Calculated properties

Calculations on GaP (F-43m) with C replacing 1.56% of the Ga atoms (3.9×10²⁰ cm⁻³) (periodic dopants in charge state q = 0, undoped lattice parameters from r2SCAN, w/o SOC) with r²SCAN (remark: not checked against measurements; one dopant per cell can't show mixed charge states) yield a number of free carriers each dopant contributes to the host bands of 0.00.
Calculations on InGaZnO4 (R3m) with La on 6.25% of the In sites (7.7×10²⁰ cm⁻³) (crystal with Ga and Zn in separate layers, periodic array of neutral dopants, at the undoped r2SCAN lattice, no spin-orbit coupling) with TASK on r²SCAN geometries (remark: not checked against measurements) yield a number of free carriers each dopant contributes to the host bands of 0.00.